{"compound": "Ti4ReCo", "space_group": "Cmmm", "method": "DFT-PBEsol", "volume [Å³/atom]": 14.6}
{"compound": "SrPbCuO2F2", "space_group": "Cmcm", "method": "DFT-r2SCAN", "E_f [eV per atom]": -2.23}
{"compound": "Rb2NaMnH6", "space_group": "P-3m1", "method": "DFT-HSE06", "highest spin moment of any atom [μB]": 2.131}
{"compound": "Mn2Pt3Au3", "space_group": "Pmmm", "method": "vdW-DF-cx", "remark": "doubtful: it includes the strain energy of another functional's geometry", "E_f [eV per atom]": -0.15}
{"compound": "La2Pt2SiGe3", "space_group": "Amm2", "system": "-3% [001] uniaxial strain", "method": "DFT-PBEsol", "remark": "doubtful", "strain energy [meV per atom]": 7.421}
{"compound": "Sc5Sb4Se", "space_group": "Immm", "method": "DFT-PBEsol", "DOS within ~0.2 eV of EF [states/eV per atom]": 0.272}
{"compound": "CdMnS2", "space_group": "Cm", "system": "(100) biaxial strain, ε = -0.5%", "method": "DFT-HSE06", "calculated E_gap [eV]": 2.72, "lab value": "unstrained Mn0.5Cd0.5S (alloy): optical gap 2.24 eV (powder, direct-gap plot, (αhν)^2, diffuse reflectance Tauc plot)"}
{"compound": "Sc4GaN5", "space_group": "I4/m", "method": "DFT-PBEsol", "remark": "doubtful", "me* [m_0]": 0.33}
{"compound": "HfSb", "space_group": "P63/mmc", "method": "PET-OMAD-S (machine-learned potential)", "volume [Å³/atom]": 23.6}
{"compound": "GaAl4N2P3", "space_group": "I-4m2", "system": "-0.5% [001] uniaxial strain", "method": "DFT-PBEsol", "volume [Å³/atom]": 15.7}
{"compound": "InHF2", "space_group": "P63/mmc", "method": "DFT-r2SCAN", "volume [Å³/atom]": 18.7}
{"compound": "Mo3WTe8", "space_group": "Imm2", "system": "(010) in-plane biaxial strain of +1.5%, no out-of-plane cell relaxation", "method": "r²SCANh", "calculated minimum vertical band gap [eV]": 1.325}
{"compound": "BeSnPAs", "space_group": "I212121", "method": "HSE12s", "calculated E_gap [eV]": 1.25}
{"compound": "Ni12SnSi3", "space_group": "P4/mmm", "method": "DFT (LDA)", "DOS within ~0.4 eV of EF [states/eV per atom]": 0.657}
{"compound": "Na2Ta2Se3S", "space_group": "P3m1", "system": "(0001) in-plane biaxial strain of +2%, no out-of-plane cell relaxation", "method": "B1WC", "calculated E_gap [eV]": 1.09}
{"compound": "SnGeSSe", "space_group": "P21/m", "system": "(001) biaxial strain, ε = -1%", "method": "rev-vdW-DF2", "volume [Å³/atom]": 23.8}